First-principles data

Calculations on the hcp Ru (41-52) twin boundary with LAK + Landauer transport (remark: the same calculation in r2SCAN missed its lab check) yield a specific resistance (resistance × area) of 0.714 fΩ m², an average reflection probability R of 52.0 % and a ballistic Landauer conductance per unit area of 0.7273 ×10¹⁵ S/m².